- Mg5Rh4Pd (space group P4/mmm), (110) surface, 4.4 Å film: PBEsol surface energy per unit area 1.54 J/m^2
- Pt3Ba (space group R-3m, no. 166), (10-10) slab, slab thickness = 5.2 Å: HSE12s (remark: doubtful: it includes the strain energy of another functional's geometry) surface energy per unit area 1.33 J/m^2
- Au2Ti (space group I4/mmm, no. 139), (101) slab, slab thickness = 9.5 Å: PBEsol surface energy per unit area 2.15 J/m^2
- Cu4Sc3Si2 (space group P-62m, no. 189), (10-10) slab, slab thickness = 16.4 Å: PBEsol surface energy per unit area 1.98 J/m^2